Calculated properties

1. GaAlAs<sub>2</sub>:O (P-4m2, [O] = 6.8×10²⁰ cm⁻³, 3.12% of As sites), ordered alloy, periodic array of neutral dopants, at the undoped r2SCAN lattice, site symmetry m, no spin-orbit coupling: r2SCAN (remark: not checked against measurements; another form is close in energy, and other methods may prefer it) calculated doped-supercell band gap (filled to empty bands, sampled k-points) 0.092 eV
2. MgZnO<sub>2</sub> (Pmc21) with 12.5% of the Zn sites occupied by Ge (2.6×10²¹ cm⁻³), ordered alloy, periodic array of neutral dopants, at the undoped r2SCAN lattice, site symmetry m, no spin-orbit coupling: r2SCAN (remark: not checked against measurements; the host is distorted throughout the cell; another form is close in energy, and other methods may prefer it) v<sub>doped</sub>/v<sub>undoped</sub> (conduction band velocity, supercell folding corrected, at the filling level for one electron per dopant) 0.80, unfolded CB spectral weight at E<sub>F</sub> assuming 1 e⁻ per dopant 78 %, Ge contribution to the conduction band at the energy reached by filling it with one electron per dopant 7.1 %, site-projected conduction-band weight (replaced atom, before doping, at the level reached with one electron per dopant) 3.9 %
3. antipolar orthorhombic (Pbca) ZrO2 with Al on 6.25% of the cation sites, Si on 3.12% of the cation sites and compensating vacancies on 1.56% of the O sites, stress-free, one quasi-random Zr29Al2SiO63 cell: r²SCAN+rVV10 cell volume normalized per cation site 33.12 Å³
4. aqueous-phase Hf–O bond scission by HF + H<sub>3</sub>O⁺ in the HfO<sub>2</sub> model cluster Hf(OH)<sub>3</sub>-OHf(OH)<sub>3</sub>, 3 further explicit waters, etchant at 1 mol/L, its parts already together, a path on which the metal first binds the new group: LC-ωPBE-D3(BJ)/SMD//B3LYP-D4 (remark: this method missed its lab check; the change with temperature is unreliable; the metal has fewer neighbors than in many solids, so may react far more easily than its film; the metal may hold too few waters; ωB97M-V's barriers on metals are below measured ones; forms with a further bridge, which can be much lower, were left out) log10 of the reaction rate per bond in 1/s from the Eyring equation at 80 °C with the preassociated etchant complex at 1 M 4.6
5. MgO with a hydroxylated (111) face carrying bridging OH at an areal density of 13.1 nm⁻², F atom (bonded to C; accepting an H bond from O; one of 2 alike) of intact adsorbed CF2, coverage 1.09 per nm²: r²SCAN ΔSCF on r²SCAN+rVV10 geometries (remark: not checked against measurements; at best metastable, as a reacted form is lower) F 1s BE shift (reference: F attached to C in CF<sub>2</sub> vapor) -6.58 eV, ΔBE_initial(F 1s) vs. F bonded to C in CF<sub>2</sub>(g) -4.82 eV, final-state contribution to the F 1s core-level shift relative to F bonded to C in gas-phase CF<sub>2</sub> -1.76 eV
6. substitutional Mn on a Ti site at the C54 TiSi<sub>2</sub>(001)/bilayer graphene coincidence interface, one solute atom per 0.59 nm², matched at 1:4 surface cells, rotated by 0.1°, graphene strained by -2.8% and -3.4%, with a the shortest axis and c the longest: RPBE+D4 (remark: the same calculation in r2SCAN missed its lab check; an idealized interface, with no sites tried inside the graphene; the fracture surfaces are metastable) Rice-Wang ΔW<sub>sep</sub> per solute, solute retained on the cleaved TiSi<sub>2</sub> surface (< 0 embrittling) -0.07 eV
7. H elimination from AlH<sub>3</sub>(N(CH<sub>3</sub>)<sub>3</sub>)* on Mo(110) precovered by 5.3 I/nm², yielding AlH<sub>2</sub>(N(CH<sub>3</sub>)<sub>3</sub>)* + H*, 1.12 nm² cell: RPBE//rev-vdW-DF2 (remark: it may split as it lands) activation barrier relative to the adsorbed reactant 0.28 eV
8. Al<sub>2</sub>SbAs (P-4m2, No. 115), Sc at the Al position (Sc<sub>Al</sub>), an ordered alloy: r²SCAN+rVV10 net atomic charge of Sc from Bader analysis, defect charge state 0 1.63 e
9. Ga<sub>3</sub>AlP<sub>4</sub> (P-43m, No. 215), Ni in an interstitial position (Ni<sub>i</sub>), an ordered alloy: HSE06 (remark: a lower state may be missing; this method missed its lab check) maximum stable charge state, q<sub>max</sub> 1 e, lowest stable net charge 0.00 e
10. GaP, Ge at the P position (Ge<sub>P</sub>), net spin 1 μB at charge 0 and 0 μB at charge -1: r2SCAN (remark: depends on the cell's size; from an extrapolated curve; such barriers missed their lab check, and real ones can be far lower) ΔE<sub>b</sub> for electron capture, q = 0 (classical, from potential energy curves along the configuration coordinate) 2.42 eV, classical thermal barrier for hole capture from the 1D configuration-coordinate model, starting charge state -1 0.04 eV
11. (0001)-oriented SiO<sub>2</sub> in the α-quartz phase with an uncovered, siloxane-bridged surface, reaction AlMe3 → AlMe2* + Me* (dissociative adsorption), 1.44 nm² cell: RPBE//r²SCAN+rVV10 (remark: not checked against measurements) reactant E<sub>ad</sub> (negative for exothermic adsorption) 0.34 eV
12. oxidative attack of aqueous HO<sub>2</sub>⁻ on the Ge–Si bond of the Ge(SiH<sub>3</sub>)(OH)<sub>2</sub>–SiH<sub>3</sub> cluster model of SiGe, 2 further explicit waters, etchant at 1 mol/L, multistep oxidation: ωB97M-V/C-PCM//B3LYP-D4 (remark: this method missed its lab check) ΔG of TS1 for Si-O bond formation at 25 °C with respect to the separate reactants 12.9 kJ mol⁻¹, G(INT1) − G(separated reactants) at 25 °C with the bond intact -12.3 kJ mol⁻¹, Gibbs energy of the Ge–Si cleavage transition state (TS2) at 25 °C measured from the reactants at infinite separation 6.8 kJ mol⁻¹, Gibbs free energy of the second intermediate (bond cleaved, nothing in its place) relative to the separated reactants at 25 °C -33.8 kJ mol⁻¹, TS3 ΔG relative to infinitely separated reactants, Ge-O bond formation and O-O bond cleavage, 25 °C 9.8 kJ mol⁻¹
13. the reaction AlH3* → AlH2* + H* on Al-terminated Ni2Al3(10-11): harmonic transition-state theory on RPBE//rev-vdW-DF2 base-10 logarithm of the forward reaction rate constant in s⁻¹ at 200 °C 10.6, base-10 logarithm of the forward reaction rate constant in s⁻¹ at 300 °C 11.2, base-10 logarithm of the forward reaction rate constant in s⁻¹ at 400 °C 11.7, log10 of the reverse rate constant in s⁻¹ at 300 °C, per site at unit coverages 10.3, log10 of the reactive sticking coefficient at 300 °C 0.0
14. anatase TiO2 with 1 Er for Ti and 1 Ta for Ti in 16 formula units, lowest arrangement found, stress-free, space group P1, the ideal anatase cell's axes a ≤ b: PBEsol on r²SCAN+rVV10 geometries (remark: this method missed its lab check) electronic dielectric constant along a 6.46, electronic dielectric constant ε<sub>∞</sub> along b 6.47, ε<sub>∞</sub> along c 5.91
15. cristobalite-like GeSe<sub>2</sub> (I-42d, No. 122), Ni in an interstitial position (Ni<sub>i</sub>): r²SCAN+rVV10 (remark: a lower state may be missing) number of unpaired electrons in the +2 charge state 2, number of unpaired electrons in the +1 charge state 1, number of unpaired electrons in the 0 charge state 0.0, number of unpaired electrons in the -1 charge state 1, local magnetic moment on the Ni atom in charge state +2, within its PAW sphere 1.35 Bohr magnetons, local magnetic moment on the Ni atom in charge state +1, within its PAW sphere 0.85 Bohr magnetons
16. single Sb adatom at a close-packed step of Nb(110): transition-state theory on r²SCAN+rVV10 with PBEsol's prefactor (remark: this method missed its lab check on barriers; the slab's magnetism may be an artefact) edge-diffusion jump rate per path along the base of the step at 25 °C 140 s⁻¹, edge-diffusion jump rate per path along the base of the step at 100 °C 16000 s⁻¹, edge-diffusion jump rate per path along the base of the step at 250 °C 3.4e+06 s⁻¹, edge-diffusion jump rate per path along the base of the step at 400 °C 6.7e+07 s⁻¹
17. amorphous indium-gallium oxide (1:1 In:Ga), O atom (bonded to 1 In and 2 Ga; 2.49 Å from the defect) at an O vacancy holding two H (charge 0; as two H on metals; the missing O was bonded to 3 Ga; nearest metals Ga at 1.6 Å, Ga at 2.1 Å, Ga at 2.4 Å, In at 3.3 Å and Ga at 3.4 Å): HSE06 on r²SCAN geometries (remark: such values missed their lab check; a learned potential made the glass; includes a lasting rearrangement of the glass) ¹⁷O quadrupole coupling C_Q (eQV_zz/h) 6.10 MHz
18. monoclinic HfO2 (P21/c), C on O's site next to Sn on Hf's site, in its lowest form at each charge: HSE06 (remark: not checked against measurements) charge-state +2 relaxation volume, Fermi level pinned to the valence band edge 7.4 Å³, relaxation volume (charge state +2, electron reservoir at the CBM) 7.5 Å³, gradient of formation energy against tensile biaxial strain, (001) plane, charge +2, p-type limit (E<sub>F</sub> at VBM) -66 meV/%, rate of change of formation energy with axial tensile strain, stress applied along [100] only, charge +2, electron chemical potential at the valence band maximum 108 meV/%
19. the aqueous cleavage of the Mo-N bond of MoO2(OH)-NHMoO2OH (a cluster model of the oxidised surface of a nitride of Mo) by HF, 3 further explicit waters, etchant at 1 mol/L, a path on which the metal first binds the new group: LC-ωPBE-D3(BJ)/SMD//B3LYP-D4 (remark: this method missed its lab check; includes the metal's uptake of water; the metal may hold too few waters; forms with a further bridge, which can be much lower, were left out) Gibbs free energy of the reactant complex relative to the separated reactants at 25 °C -6.4 kJ mol⁻¹, Gibbs free energy of the first transition state (Mo-F bond formation and H transfer) relative to the separated reactants at 25 °C -0.5 kJ mol⁻¹, ΔG of the intermediate vs. separated reactants (bond intact, new ligand other than H2O on the metal, 25 °C) -44.6 kJ mol⁻¹, Gibbs energy of the Mo–N cleavage transition state (TS2) at 25 °C measured from the reactants at infinite separation -20.7 kJ mol⁻¹, ΔG of the product complex vs. separated reactants (25 °C) -95.2 kJ mol⁻¹
20. Hf substituting for Ta in amorphous TaC, mean over sites: r2SCAN (remark: a learned potential made the glass) electrons lost by Hf according to Bader charge analysis 1.75 e, atomic volume of Hf from Bader analysis 12.8 Å³, on-site magnetic moment of Hf 0 Bohr magnetons, d<sub>NN</sub> of Hf 2.24 Å
21. gaseous AlMe(NMe2)2, name: bis(dimethylamido)(methyl)aluminium: binary-encounter-Bethe (BEB) theory on G0W0 levels//ωB97X-D3(BJ) (remark: not checked against measurements) electron-impact TICS at 70 eV 23.8 Å², electron-impact TICS at 100 eV 23.0 Å², electron-impact TICS at 200 eV 18.0 Å², electron-impact TICS at 500 eV 10.4 Å², electron-impact TICS at 1000 eV 6.27 Å²
22. alpha-Al<sub>2</sub>O<sub>3</sub>, Pd at the Al position (Pd<sub>Al</sub>), charge -1, spin 1, about C3 symmetry, nucleus: Al with 6 O at 1.84 to 2.01 Å, 2.8 Å from the atom with the most spin, mean of 3 alike: PBEsol on HSE06 geometries ²⁷Al C<sub>Q</sub> -1.65 MHz, net spin within the atom's Voronoi cell -0.002 electrons
23. the product complex of the gas-phase ligand exchange SiH(N(CH3)2)3 + Zn(C2H5)2 → Si(CH2CH3)(N(CH3)2)3 + ZnH(C2H5), singlet: PBE0-D3(BJ)//ωB97X-D3(BJ) (remark: not checked against measurements) enthalpy relative to the separated reactants at 298 K -73.1 kJ mol⁻¹
24. amorphous indium-gallium oxide (1:5 In:Ga), O atom (bonded to 3 Ga at 1.85 to 1.93 Å) (the lower in coupling of 2 such), defect-free, quenched sample 8: r2SCAN (remark: such values missed their lab check; a learned potential made the glass) ¹⁷O quadrupole coupling C_Q (eQV_zz/h) 5.27 MHz, quadrupolar asymmetry parameter η<sub>Q</sub> 0.17
25. amorphous gallium-zinc oxide (1:2 Ga:Zn), Ga atom (bonded to 4 O at 1.83 to 1.89 Å) (the lower in coupling of 2 such), defect-free, quenched sample 5: r2SCAN (remark: such values missed their lab check; a learned potential made the glass) ⁷¹Ga quadrupolar coupling constant C_Q -7.1 MHz, quadrupolar asymmetry parameter η<sub>Q</sub> 0.72
26. 4H-SiC, B–Cl complex (B<sub>Si</sub>–Cl<sub>C</sub>), 4H polytype, charge +1, C1 symmetry, atom: the defect's B, with 3 C as neighbours: HSE06 at r²SCAN's lattice highest single-atom vibrational wavenumber with all other atoms frozen 761 1/cm
27. bixbyite In<sub>2</sub>O<sub>3</sub>, Pd at the In position (Pd<sub>In</sub>), charge 0, spin 1/2, on the In site with 6 O at a mean 2.18 Å, about Ci symmetry, nucleus: In with 6 O at 2.14 to 2.24 Å, 3.35 Å from the atom with the most spin, mean of 2 alike, the lower in axial coupling's size of 2 such: HSE06 (remark: rough, as it's sensitive to the k-mesh; the isotropic part lacks core polarization) isotropic part of the ¹¹⁵In hyperfine interaction -35.1 MHz, b(¹¹⁵In) (A∥ = a + 2b) 0.77 MHz
28. amorphous Si<sub>2</sub>N<sub>2</sub>O with NH<sub>2</sub>, OH and NH surface densities of 1.7, 3.4 and 3.4 nm⁻², respectively, etch step (*N)(*O)2SiF + HF(g) + H2O(g) → (*N)(*O)SiF2 + *OH + H2O(g) (HF breaking the Si-O back bond, with H2O as the proton's relay), at the Si that starts bonded to F at 1.59, O at 1.62, O at 1.62 and N at 1.70 Å, whose 1.62 Å bond breaks, 1.18 nm² cell: r²SCAN+rVV10 (remark: one patch of a glass that a learned potential made; one site of one small amorphous model; the surface is metastable, as it has a lower form) calculated electronic gap of the starting thin slab model, counting surface states 4.48 eV
29. gas-phase silylation reaction Cu(acac)2 + SiHCl<sub>3</sub> ⟶ Cu(SiCl<sub>3</sub>)(acac) + H(acac), Hacac: acetylacetone (enol), acac: acetylacetonate: ωB97X-D3(BJ) ΔS of reaction at 1 bar and 298 K 33.3 J/(mol K), reaction zero-point energy change ΔE<sub>ZPE</sub> 4.7 kJ mol⁻¹
30. protonolysis reaction Ta(CH<sub>3</sub>)<sub>3</sub>(OH)Cl(g) + H<sub>2</sub>O(g) → Ta(CH<sub>3</sub>)<sub>3</sub>(OH)<sub>2</sub>(g) + HCl(g): transition-state theory with Eckart tunneling on PBE0-D3(BJ)//ωB97X-D3(BJ) (remark: the same calculation in ωB97M-V missed its lab check on rates) common logarithm of the high-pressure limiting rate coefficient in cm³ molecule⁻¹ s⁻¹ at 100 °C -17.9, common logarithm of the high-pressure limiting rate coefficient in cm³ molecule⁻¹ s⁻¹ at 200 °C -16.9, common logarithm of the high-pressure limiting rate coefficient in cm³ molecule⁻¹ s⁻¹ at 300 °C -16.2, common logarithm of the high-pressure limiting rate coefficient in cm³ molecule⁻¹ s⁻¹ at 400 °C -15.7
31. C-type Y<sub>2</sub>O<sub>3</sub>, F–H complex (F<sub>O</sub>–H<sub>i</sub>), charge 0, C1 symmetry, atom: the defect's F, with 4 Y and 3 O as neighbours: r2SCAN on-site IFC along the stiffest principal axis (rest of the lattice fixed) 8.15 eV/Å², second-largest eigenvalue of the single-atom Hessian (all other atoms frozen) 4.71 eV/Å², smallest eigenvalue of the on-site force-constant matrix with all other atoms held fixed 3.31 eV/Å²
32. Al(CH3CH(CH2)CH3)(dmap) adsorbed on Al/Cu-terminated θ-CuAl2(101), dmap: 1-dimethylamino-2-propoxide: rev-vdW-DF2 smallest bond length between Al of the adsorbate and Cu of the surface 2.38 Å, shortest bond from adsorbate Al to surface Al 2.90 Å, smallest bond length between O of the adsorbate and Al of the surface 1.87 Å, aluminum–carbon bond length in the adsorbate 1.99 Å, longest C–C bond in the adsorbed species 1.54 Å, aluminum–oxygen bond length in the adsorbate 1.90 Å